Crystal  Symmetry  Theory  Result
TlLaSe2  P63/mmc  r2SCAN+rVV10  NN La–Se separation 3.01 Å; NN Tl–Se separation 3.34 Å
Mg-Rh-Au compound Mg$_2$RhAu$_3$  Pm, #6  r2SCAN  NN Mg–Au separation 2.74 Å; NN Mg–Rh separation 2.78 Å; NN Rh–Au separation 2.81 Å
Ca3Y2Pt4  P21/c  r2SCAN  d$_{NN}$(Pt–Pt) 2.74 Å; NN Ca–Pt separation 2.86 Å; NN Y–Pt separation 2.91 Å
barium hydroxide  P2$_1$/c, #14  r2SCAN  NN O–H separation 0.97 Å; NN Ba–O separation 2.64 Å
kagome FeSn  P6/mmm  r2SCAN  d$_{NN}$(Fe–Fe) 2.65 Å; NN Fe–Sn separation 2.65 Å
Mg4InGa15  P4/mmm  r2SCAN  d$_{NN}$(Ga–Ga) 2.92 Å; NN In–Ga separation 2.92 Å; NN Mg–Ga separation 2.92 Å
sodium copper manganese bromide (Na$_2$CuMnBr$_6$)  P1, #1  r2SCAN+U+rVV10  NN Cu–Br separation 2.45 Å; NN Mn–Br separation 2.62 Å; NN Na–Br separation 2.79 Å
silver yttrium molybdate  P$\bar{1}$, #2  r2SCAN  NN Mo–O separation 1.75 Å; NN Ag–O separation 2.27 Å; NN Y–O separation 2.28 Å
scandium vanadium fluoride (ScVF$_6$)  Fm$\bar{3}$m, #225  r2SCAN+U  NN V–F separation 1.94 Å; NN Sc–F separation 2.01 Å
cobalt platinum telluride (Co$_2$PtTe$_6$)  P$\bar{3}$1m, #162  r2SCAN+rVV10  NN Co–Te separation 2.55 Å; NN Pt–Te separation 2.68 Å
Ca-Pd-Zn-Sn compound CaPdZnSn$_2$  I$\bar{4}$m2, #119  r2SCAN  NN Pd–Sn separation 2.67 Å; NN Zn–Sn separation 2.67 Å; NN Ca–Sn separation 3.44 Å
rubidium copper hafnium selenide (RbCuHfSe$_3$)  P2$_1$/m, #11  r2SCAN+rVV10  NN Cu–Se separation 2.43 Å; NN Hf–Se separation 2.59 Å; NN Rb–Se separation 3.38 Å
thallium cerium neptunium sulfide (Tl$_3$CeNp$_2$S$_6$)  C2/m, #12  r2SCAN+rVV10  NN Np–S separation 2.81 Å; NN Ce–S separation 2.85 Å; NN Tl–S separation 3.22 Å
Ca$_4$AlTi$_3$Si$_4$O$_{19}$F  P$\bar{1}$, #2  r2SCAN  NN Si–O separation 1.63 Å; NN Al–F separation 1.84 Å; NN Ti–O separation 1.85 Å; NN Ca–O separation 2.25 Å; NN Ca–F separation 2.29 Å
FeAsO4  Pmn21  r2SCAN+U  NN As–O separation 1.65 Å; NN Fe–O separation 1.96 Å
SnAs2  Pbam  r2SCAN+rVV10  d$_{NN}$(As–As) 2.55 Å; NN Sn–As separation 2.61 Å